DFT results

1. monoclinic YBiMgGeO₆ [P2₁, monoclinic]: HSE06 calculated least direct gap 4.87 eV, density 7.23 g/cm³, energy above competing phases 77 meV/atom
2. TmHO [F-43m]: HSE06 (remark: 4f levels left out) calculated least direct gap 5.66 eV, calculated band gap with spin-orbit coupling 5.08 eV
3. orthorhombic Sc₂SnTe₄ [Pnma, orthorhombic]: HSE06 calculated least direct gap 1.33 eV, calculated band gap with spin-orbit coupling 0.93 eV, density 5.61 g/cm³, energy above competing phases 35 meV/atom
4. Lu2O3 [Ia-3]: HSE06 calculated least direct gap 5.36 eV, calculated band gap with spin-orbit coupling 5.32 eV [experiment: band gap = 5.5 eV]
5. rhombohedral beryllium titanate [R3̄c, rhombohedral]: HSE06 calculated least direct gap 4.16 eV
6. tetragonal Pb₂HfO₄ [P4₂/mbc, tetragonal]: r²SCANh calculated least direct gap 3.43 eV, calculated band gap with spin-orbit coupling 3.23 eV, density 8.68 g/cm³, energy above competing phases 15 meV/atom
7. tetragonal Zn₂SnGeP₄ [I4̄, tetragonal]: HSE06 calculated least direct gap 2.01 eV
8. trigonal Mg₂GaSbTe₂ [P3m1, trigonal]: HSE06 calculated least direct gap 1.18 eV
9. MgHgSn2As4 [I-4]: HSE06 calculated least direct gap 0.46 eV
10. rhombohedral Tl₂PbS₂ [R3̄m, rhombohedral]: HSE06 calculated least direct gap 0.61 eV
11. trigonal barium perrhenate [P3̄, trigonal]: HSE06 calculated least direct gap 5.96 eV
12. perovskite LuGaO₃: HSE06 calculated least direct gap 5.74 eV, calculated band gap with spin-orbit coupling 5.71 eV
13. rhombohedral ZrSnN₂ [R3m, rhombohedral]: r²SCANh calculated least direct gap 2.64 eV, density 5.97 g/cm³, energy above competing phases 322 meV/atom